Simulation summary

[r2SCAN] (10-11)-oriented MnRhAs surface [P-62m, No. 189]: work function = 4.4 eV
[r2SCAN] YSi3 [I4/mmm], (301) surface: work function = 4.0 eV
[r2SCAN] (10-10)-oriented Zr2SnN surface [P6_3/mmc, No. 194]: work function = 3.4 eV
[LDA] MgZr4N5 [I4/m], (100) surface: work function = 2.6 eV
[r2SCAN] (131)-oriented NbZn5 surface [Cmmm, No. 65]: work function = 4.4 eV
[r2SCAN] (01-12)-oriented Chevrel-phase NaMo6Se8 surface: work function = 5.2 eV
[r2SCAN] (021)-oriented Zr2Au3Al4 surface [Cmce, No. 64]: work function = 4.5 eV
[r2SCAN] (112)-oriented Sm2Ir2Ge surface [Immm, No. 71]: work function = 3.4 eV